Computed values

1. amorphous ternary oxide containing indium and zinc in a mole ratio of 5 to 1, In atom (bonded to 6 O; to 5 O without the defect; 2.87 Å from the defect) at an O vacancy holding one H (charge +1; as H on metal; the missing O was bonded to 4 In; nearest metals In at 2.0 Å, In at 2.3 Å, In at 2.5 Å, In at 2.9 Å and Zn at 3.4 Å): DFT (r2SCAN) (remark: not checked against measurements; a learned potential made the glass; without the cell's charged background, about 0.2 eV higher per unit of positive charge; with the core hole its sign may differ) initial-state In 1s binding-energy shift (relative to its element's mean in the defect-free film) 0.47 eV, initial-state In 1s binding-energy shift (relative to the same atom without the defect) 0.19 eV
2. amorphous oxide with a metal composition of In:Ga:Zn = 3:2:1, In atom (bonded to 5 O; 3.04 Å from the defect) at interstitial H (charge +1; as a hydroxyl; nearest metals Zn at 2.3 Å, Ga at 2.4 Å, In at 2.6 Å, Ga at 3.0 Å and In at 3.0 Å): DFT (r2SCAN) (remark: not checked against measurements; a learned potential made the glass; without the cell's charged background, about 0.2 eV higher per unit of positive charge; with the core hole its sign may differ) initial-state In 1s binding-energy shift (relative to its element's mean in the defect-free film) -0.32 eV, initial-state In 1s binding-energy shift (relative to the same atom without the defect) -0.14 eV
3. amorphous oxide with a metal composition of In:Ga:Zn = 1:2:1, In atom (bonded to 5 O; to 6 O without the defect; 2.63 Å from the defect) at an O vacancy (charge +2; the missing O was bonded to 1 In, 1 Ga and 2 Zn; nearest metals Ga at 2.5 Å, In at 2.6 Å, Zn at 2.6 Å, Zn at 3.4 Å and Ga at 3.5 Å): DFT (r2SCAN) (remark: not checked against measurements; a learned potential made the glass; without the cell's charged background, about 0.2 eV higher per unit of positive charge; with the core hole its sign may differ) initial-state In 1s binding-energy shift (relative to its element's mean in the defect-free film) 0.39 eV, initial-state In 1s binding-energy shift (relative to the same atom without the defect) 0.28 eV
4. amorphous ternary oxide containing indium and zinc in a mole ratio of 2 to 1, In atom (bonded to 6 O; 3.05 Å from the defect) at an O vacancy holding two H (charge +2; as one H on metal and a hydroxyl; the missing O was bonded to 4 In; nearest metals In at 1.9 Å, In at 2.0 Å, In at 2.4 Å, In at 2.6 Å and In at 3.3 Å): DFT (r2SCAN) (remark: not checked against measurements; a learned potential made the glass; includes a lasting rearrangement of the glass; without the cell's charged background, about 0.2 eV higher per unit of positive charge; with the core hole its sign may differ) initial-state In 1s binding-energy shift (relative to its element's mean in the defect-free film) 0.10 eV, initial-state In 1s binding-energy shift (relative to the same atom without the defect) 0.17 eV
5. amorphous ternary oxide containing indium and gallium in a mole ratio of 3 to 1, In atom (bonded to 5 O; to 6 O without the defect; 2.26 Å from the defect) at an O vacancy (charge +2; the missing O was bonded to 2 In and 1 Ga; nearest metals In at 2.3 Å, Ga at 2.3 Å, In at 2.4 Å, Ga at 3.2 Å and In at 3.4 Å): DFT (r2SCAN) (remark: not checked against measurements; a learned potential made the glass; includes a lasting rearrangement of the glass; without the cell's charged background, about 0.2 eV higher per unit of positive charge; with the core hole its sign may differ) initial-state In 1s binding-energy shift (relative to its element's mean in the defect-free film) 0.53 eV, initial-state In 1s binding-energy shift (relative to the same atom without the defect) 0.49 eV
6. amorphous In-Ga oxide (In:Ga = 1:2), In atom (bonded to 4 O and 1 H; to 5 O without the defect; 2.26 Å from the defect) at an O vacancy holding one H (charge +1; as H on metal; the missing O was bonded to 1 In and 3 Ga; nearest metals Ga at 1.9 Å, Ga at 1.9 Å, Ga at 2.2 Å, In at 2.3 Å and Ga at 3.4 Å): DFT (r2SCAN) (remark: not checked against measurements; a learned potential made the glass; without the cell's charged background, about 0.2 eV higher per unit of positive charge; with the core hole its sign may differ) initial-state In 1s binding-energy shift (relative to its element's mean in the defect-free film) 0.61 eV, initial-state In 1s binding-energy shift (relative to the same atom without the defect) 0.47 eV
7. amorphous InGaZnO4 (cooled at 3 K/ps), In atom (neighbours O at 2.09, 2.12, 2.14, 2.19, 2.21 and 2.47 Å; nearest metal Zn at 2.80 Å), defect-free, quenched sample 6: DFT (r2SCAN) (remark: not checked against measurements; a learned potential made the glass) initial-state In 1s binding-energy shift (relative to its element's mean in the defect-free film) -0.28 eV